HSE12s run on trigonal Mo3SnS5Se3 (space group P3m1, #156) finished: calculated largest energy gap near the Fermi level = 0.280 eV, calculated gap between the highest occupied and lowest unoccupied levels = 0.280 eV
hybrid DFT (HSE06) run on rhombohedral Cd6ZnTe7 (space group R3m, #160) finished: calculated largest energy gap near the Fermi level = 1.618 eV, calculated gap between the highest occupied and lowest unoccupied levels = 1.618 eV